Computed values

formula	symmetry	functional	volume [Å³/atom]
Ga4Sc2ZrHfSb4	I4mm	DFT (PBEsol)	21.1
Ga2In2P3Sb	R3m	vdW-DF-C09	25.4
PtRu2Ta	C2/m	MACE-MPA-0 (machine-learned potential)	15.2
In2Ga3N5	I-4m2	DFT (PBEsol)	12.9